RhSbP [P2₁/c, #14] / r²SCAN shifted to the HSE06 gap / refractive index at long wavelengths: 4.59 / electronic permittivity: 21.1 / refractive index at 589 nm: 4.88 / birefringence at long wavelengths: 0.248 / birefringence at 589 nm: 0.912 / onset of direct absorption at 1 per μm: 0.86 eV